Computed values

- B20 nickel monosilicide: DFT-PBEsol cell parameter a 4.468 Å
- Pt<sub>2</sub>GeSi in P2<sub>1</sub>/m: DFT-PBE cell parameter a 5.728 Å, unit-cell parameter b 3.672 Å, c-axis length 6.127 Å, mass density 12.65 g/cc, mean nearest-neighbour (NN) spacing 2.457 Å, lattice parameter β (conventional cell) 90.32 °
- spinel CdGa2O4 in Fd-3m, N substituting for O, 12.5% N: DFT-PBEsol cell parameter a 8.659 Å, average distance from the impurity site to the 4 nearest atoms 2.031 Å, atomic volume change ΔΩ/Ω<sub>0</sub> 0.773 %
- magnesium acetylide (MgC<sub>2</sub>) in I4/mmm: DFT-r2SCAN cell parameter a 3.603 Å, c-axis length 5.626 Å, mass density 2.197 g/cc, mean nearest-neighbour (NN) spacing 1.564 Å, minimum interatomic distance 1.252 Å; vs measured: c = 5.03 Å (CaC2 type); MgC2 (tetragonal, P42/mnm): density 2.1 g/cm³
- rock-salt lead telluride in Fm-3m: DFT-PBEsol cell parameter a 6.432 Å; vs measured: a = 6.461 Å (X-ray powder diffraction)
- CdZnSSe in R3m, Zn-site Ag (Ag<sub>Zn</sub>), 1 out of 7: DFT-PBE cell parameter a 4.081 Å, c-axis length 20.59 Å, average distance from the impurity site to the 4 nearest atoms 2.611 Å, atomic volume change ΔΩ/Ω<sub>0</sub> 0.497 %
- MoVS4 in P-6m2, Te substituting for S (next to 3 Mo), 1 in 16: PBE+D3(BJ) cell parameter a 3.164 Å, c-axis length 11.98 Å, average distance from the impurity site to the 3 nearest atoms 2.699 Å, atomic volume change ΔΩ/Ω<sub>0</sub> 2.724 %
- ScTiH<sub>4</sub> in R-3m, Ti-site Nb (Nb<sub>Ti</sub>), 1 out of 4: DFT-PBEsol cell parameter a 3.229 Å, c-axis length 15.69 Å, average distance from the impurity site to the 8 nearest atoms 1.949 Å, atomic volume change ΔΩ/Ω<sub>0</sub> 1.004 %
- diniobium carbide (Nb<sub>2</sub>C) in P-3m1: DFT-PBE cell parameter a 3.135 Å, c-axis length 4.987 Å, mass density 7.739 g/cc, mean nearest-neighbour (NN) spacing 2.197 Å, minimum interatomic distance 2.197 Å; vs measured: a = 3.128, c = 4.974 Å (Mo2C type, pseudohexagonal), density 7.85 g/cm³ (Mo2C type, x-ray)
- CoCuGeSi in Pmn2<sub>1</sub>: DFT-PBE cell parameter a 3.279 Å, unit-cell parameter b 5.572 Å, c-axis length 5.827 Å, mass density 6.963 g/cc, mean nearest-neighbour (NN) spacing 2.335 Å, minimum interatomic distance 2.287 Å
- double perovskite Ba<sub>2</sub>NaOsO<sub>6</sub>, Ba-site Cs (Cs<sub>Ba</sub>), 1 out of 8: DFT-PBE cell parameter a 8.398 Å, average distance from the impurity site to the 12 nearest atoms 3.071 Å, atomic volume change ΔΩ/Ω<sub>0</sub> 1.483 %
- Si2GeN4 in P21/m: DFT-PBEsol cell parameter a 7.742 Å, unit-cell parameter b 2.965 Å, c-axis length 7.772 Å, mass density 3.959 g/cc, mean nearest-neighbour (NN) spacing 1.749 Å, lattice parameter β (conventional cell) 119.6 °
- Al<sub>2</sub>NP in R-3m: DFT-r2SCAN cell parameter a 3.149 Å, c-axis length 16.47 Å
- gallium phosphate (GaPO<sub>4</sub>) in I-4: DFT-PBEsol cell parameter a 4.934 Å, c-axis length 7.428 Å
- Fe<sub>2</sub>PtNi in Cmmm: DFT-PBE cell parameter a 5.202 Å, unit-cell parameter b 7.417 Å, c-axis length 2.647 Å
- Ga<sub>5</sub>AlN<sub>3</sub>P<sub>3</sub> in P3m1: DFT-PBE cell parameter a 3.540 Å, c-axis length 17.51 Å
- Y<sub>3</sub>Hf<sub>3</sub>CoHg<sub>2</sub> in Amm2: DFT-PBEsol cell parameter a 3.474 Å, unit-cell parameter b 14.24 Å, c-axis length 8.245 Å
- tin (Sn) in P6<sub>3</sub>/mmc: DFT-PBE cell parameter a 4.699 Å, c-axis length 15.36 Å, mass density 5.367 g/cc, mean nearest-neighbour (NN) spacing 2.874 Å, minimum pair distance r<sub>min</sub> (H atoms omitted) 2.871 Å; vs measured: Sn (I41/amd): density 7.2984 g/cm³ (293 K)
- Se in P3121, under -0.8% of biaxial strain in the (0001) plane: DFT-PBE cell parameter a 4.029 Å, c-axis length 5.280 Å; vs measured: unstrained Se (hexagonal, P3121): a = 4.366, c = 4.959 Å (298 K)
- rock-salt neodymium nitride: DFT-PBE cell parameter a 5.098 Å, mass density 7.934 g/cc, mean nearest-neighbour (NN) spacing 2.549 Å, mean bond length at the Nd site for 6-fold coordination 2.549 Å; vs measured: a = 5.14 Å (NaCl type, structure type probable), density 7.69 g/cm³ (cubic, 298 K)
- WMoSe4 in P-6m2: PBE+D3(BJ) cell parameter a 3.280 Å, c-axis length 12.77 Å
- TiTaCN in R3m, P substituting for N, 14.3% P: DFT-r2SCAN cell parameter a 3.123 Å, c-axis length 15.41 Å, average distance from the impurity site to the 6 nearest atoms 2.372 Å, atomic volume change ΔΩ/Ω<sub>0</sub> 3.810 %
- MgZnTe<sub>2</sub> in P-4m2, Te-site As (As<sub>Te</sub>), 1 out of 16: DFT-r2SCAN cell parameter a 4.405 Å, c-axis length 6.311 Å, average distance from the impurity site to the 4 nearest atoms 2.493 Å, atomic volume change ΔΩ/Ω<sub>0</sub> -1.477 %
- GeSi<sub>4</sub> in R-3m, Si-site Mg (Mg<sub>Si</sub>) (site 4 of 4), 12.5% Mg doping: DFT-PBEsol cell parameter a 3.828 Å, c-axis length 51.18 Å, average distance from the impurity site to the 4 nearest atoms 2.700 Å, atomic volume change ΔΩ/Ω<sub>0</sub> 5.473 %
- ScInAl<sub>2</sub>O<sub>6</sub> in P-3m1, Al-site Zn (Zn<sub>Al</sub>), 1 out of 6: DFT-PBEsol cell parameter a 3.266 Å, c-axis length 11.71 Å, average distance from the impurity site to the 5 nearest atoms 2.005 Å, atomic volume change ΔΩ/Ω<sub>0</sub> 1.679 %
- Ge<sub>5</sub>Si<sub>3</sub> in P3m1, Ge-site Al (Al<sub>Ge</sub>) (site 3 of 5), 20% Al doping: DFT-r2SCAN cell parameter a 3.903 Å, c-axis length 13.25 Å, average distance from the impurity site to the 4 nearest atoms 2.495 Å, atomic volume change ΔΩ/Ω<sub>0</sub> 0.879 %
- LiNbO3-type ZnSnO3 in R3c, Al substituting for Sn, 1 in 8: DFT-r2SCAN cell parameter a 5.227 Å, c-axis length 13.95 Å, average distance from the impurity site to the 6 nearest atoms 1.957 Å, atomic volume change ΔΩ/Ω<sub>0</sub> -2.133 %
- Ti<sub>2</sub>CoNiSi<sub>8</sub> in Cmmm: DFT-PBE cell parameter a 7.132 Å, unit-cell parameter b 13.92 Å, c-axis length 3.571 Å
- copper indium telluride (CuInTe<sub>2</sub>) in I-42d: DFT-r2SCAN cell parameter a 6.233 Å, c-axis length 12.48 Å, mass density 5.938 g/cc, mean nearest-neighbour (NN) spacing 2.645 Å, minimum interatomic distance 2.585 Å; vs measured: a = 6.179, c = 12.36 Å (tetragonal), density 6.1 g/cm³ (chalcopyrite)
- Al<sub>2</sub>AsSb in P3m1, As-site P (P<sub>As</sub>), 1 out of 9: DFT-PBEsol cell parameter a 4.170 Å, c-axis length 6.870 Å, average distance from the impurity site to the 4 nearest atoms 2.437 Å, atomic volume change ΔΩ/Ω<sub>0</sub> -0.625 %
- Sn<sub>2</sub>Si<sub>3</sub>C<sub>4</sub>Ge in Cm: DFT-PBEsol cell parameter a 5.897 Å, unit-cell parameter b 3.404 Å, c-axis length 14.49 Å
- TiAu<sub>3</sub> in I4/mmm: DFT-PBE cell parameter a 4.260 Å, c-axis length 7.648 Å, mass density 15.28 g/cc, mean nearest-neighbour (NN) spacing 2.862 Å, minimum interatomic distance 2.862 Å